Calculated properties

DFT (PBEsol) predicts that a slab cut parallel to the (10-10) plane of CoTiGe (about 10 Å thick (on the ordered crystal's own axes), with Mo for the outermost Co) has a density of states within about 0.2 eV of the Fermi level of 0.761 states/eV per atom.